Simulation summary

Pt8LaSr3 (No. 160) was studied in DFT-r2SCAN, where its average Sr Bader charge equals 1.37 e, its average La Bader charge equals 1.60 e and its average Pt Bader charge equals -0.71 e.
Mg2CuSi (Amm2) was studied in DFT-r2SCAN, where its D(EF) equals 0.29 per eV per atom.